First-principles data

At the HSE06 + spin-orbit coupling level, In0.1875Al0.8125Sb/In0.75Al0.25As0.75Sb0.25 on GaSb(110) shows an electron barrier from In0.1875Al0.8125Sb into In0.75Al0.25As0.75Sb0.25 of -0.954 eV, a hole barrier from In0.1875Al0.8125Sb into In0.75Al0.25As0.75Sb0.25 of 0.282 eV, a calculated E_g(In0.1875Al0.8125Sb) of 1.19 eV and a calculated E_g(In0.75Al0.25As0.75Sb0.25) of 0.515 eV. At the HSE06 + spin-orbit coupling level, the interface of Hg0.625Zn0.375S0.4375Se0.5625 with CdS on InP(001) shows an electron barrier from Hg0.625Zn0.375S0.4375Se0.5625 into CdS of 0.620 eV, a hole barrier from Hg0.625Zn0.375S0.4375Se0.5625 into CdS of 0.677 eV, a calculated E_g(Hg0.625Zn0.375S0.4375Se0.5625) of 0.795 eV and a calculated E_g(CdS) of 2.09 eV.